DFT results

1. BaIrNiAu (R3m, rhombohedral): rMS-RPBEl calculated energy band gap 0.00 eV